TaF5 adsorbed on single-layer MoS2 without a substrate, molecular adsorption, coverage 0.72 nm⁻² | r2SCAN+rVV10 | shortest bond from adsorbate Ta to surface S 2.96 Å | largest Δr(Ta–F) upon adsorption 0.032 Å